{"formula": "NbV2", "sg": "P63/mmc", "xc": "r2SCAN meta-GGA", "lattice parameter a [Å]": 5.092, "c [Å]": 8.054}
{"formula": "wolframite-type GaTaO4", "case": "silver substitutional on tantalum (Ag_Ta), site fraction 1/8", "xc": "r2SCAN meta-GGA", "lattice parameter a [Å]": 4.586, "unit cell dimension b [Å]": 5.565, "c [Å]": 4.976, "mean dopant–neighbour distance over the 6 closest atoms [Å]": 2.019, "relative change in volume per atom [%]": -0.158}